Compound; Space group; System; Functional; Remark; Result
Mg3In; P63/mmc; (20-21) surface; r2SCAN+rVV10; -; surface energy per unit area 0.77 J/m2
Mg2In; P-62m, hexagonal; (20-21)-oriented surface; r²SCAN; -; surface energy per unit area 0.67 J/m2
Ca7NiMo8O32; P1, triclinic; -; r2SCANh; the magnetic order is undecided; "maximum local magnetic moment 1.69 Bohr magnetons; magnetisation μ_0M 0.04 T"
LaP5; P21/m, monoclinic; (001)-oriented surface; r²SCAN; -; surface energy per unit area 0.58 J/m2
TiW2Re; Immm, orthorhombic; (112)-oriented surface; RPBE; -; hydrogen adsorption energy calculated with the RPBE functional -0.754 eV
CsI5; Cmcm, orthorhombic; (112)-oriented surface; r2SCAN+rVV10; -; surface energy per unit area 0.17 J/m2
AuGeAs; C2; -; r²SCAN; -; net spin moment 0.00 Bohr magnetons per atom
Na4CuTeO6; C2/c, monoclinic; (021)-oriented surface; r²SCAN; -; surface energy per unit area 0.83 J/m2
La2Si3O9; P63/m, hexagonal; -; r2SCAN+rVV10; -; average volume per atom 14.2 Å³/atom
In3Se2S2; C2/m; -; r²SCAN; -; "modulus of rigidity 14 GPa; elastic modulus (E) 38 GPa"
Mg7HgZn16S24; Pm, monoclinic; (11-1)-oriented surface; r²SCAN; -; surface energy per unit area 0.50 J/m2
Hf2Zr3Ti; P-6m2, hexagonal; -; r²SCAN; -; computed band gap 0.00 eV
YSc2N3; P-3m1, trigonal; -; r2SCANh; -; heat of formation -2.07 eV/atom
Cu2CdSnTe4; I-4, tetragonal; (123)-oriented surface; r²SCAN; -; surface energy per unit area 0.38 J/m2
Rb6HgSe4; P63mc, hexagonal; -; r²SCAN; -; r2SCAN high-frequency relative permittivity 3.89
AgCdGaTe3; I-42d, tetragonal; (001)-oriented surface; r²SCAN; -; surface energy per unit area 0.34 J/m2
Gd3BiO3; C2/m, monoclinic; -; r²SCAN; -; incompressibility 98 GPa
BaSi2-type SrGe2; -; -; r²SCAN; -; net spin moment 0.00 Bohr magnetons per atom
MnRuSn4; I422; -; r²SCAN; -; "theoretical density 8.73 g/cm3; energy relative to competing phases 39 meV per atom; atomization energy per atom 3.80 eV/atom; DOS at the Fermi level 0.42 per eV per atom"
ScAsTe; Pnma, orthorhombic; -; r²SCAN; -; "theoretical density 6.09 g/cm3; energy relative to competing phases 51 meV per atom; atomization energy per atom 4.15 eV/atom"
Li2TaNbO6; R3, rhombohedral; -; an optimally tuned hybrid (PBE-based, with a spin-orbit correction); -; computed energy difference ΔE_g between the smallest direct and fundamental band gaps using the optimally tuned (OT) hybrid 0.07 eV
Ca4Bi2O; I4/mmm, tetragonal; -; an optimally tuned hybrid with spin-orbit coupling; -; computed band gap 1.15 eV
CaCdSe2; P-4m2, tetragonal; -; r2SCAN+rVV10; -; average volume per atom 31.5 Å³/atom
Ba8AuTa7O16N8; P4mm, tetragonal; (110)-oriented surface; r²SCAN; may be polar; surface energy per unit area 1.05 J/m2
Rb16SrHg7F32; P4/mmm; (210) surface; r²SCAN; perhaps lowered by a distortion; surface energy per unit area 0.27 J/m2
Zr3Se; P42/n, tetragonal; -; r²SCAN; -; "theoretical density 7.10 g/cm3; energy relative to competing phases 5 meV per atom; atomization energy per atom 5.69 eV/atom; DOS at the Fermi level 0.66 per eV per atom"
CsTmCdSe3; Cmcm, orthorhombic; (150)-oriented surface; r2SCAN+rVV10; -; surface energy per unit area 0.44 J/m2
CaCd15Be8O24; P1; -; r2SCANh; -; "computed E_g^SOC 2.07 eV; theoretical density 6.30 g/cm3; energy relative to competing phases 89 meV per atom"
Fe3AlGe; R-3m, rhombohedral; (01-12)-oriented surface; r²SCAN; -; surface energy per unit area 1.69 J/m2
Heusler ScCu2In; -; (331)-oriented surface; r²SCAN; -; E_vac − E_F 3.73 eV
Ta2Te3; C2/m; -; r2SCAN+D3; -; "modulus of rigidity 27 GPa; elastic modulus (E) 67 GPa"
ThRuSi3; I4mm; (103) surface; r²SCAN; -; surface energy per unit area 1.73 J/m2